| formula | symmetry | method | surface energy σ [J m⁻²] |
|---|---|---|---|
| MoPb$_{2}$O$_{5}$(11$\bar{1}$) surface | C2/m | r2SCAN | 0.2 |